DFT results

Task: estimate the r²SCAN+rVV10 result for Cu3Au(111) on TaN-ended Ta2N(11−21) (ε-Fe2N structure).
Answer: work of interfacial separation per unit area 3.15 J/m², interfacial work of adhesion (bounded above by 2γ of the metal) 3.15 J/m², Young's contact angle 21 ° and film–substrate separation 2.13 Å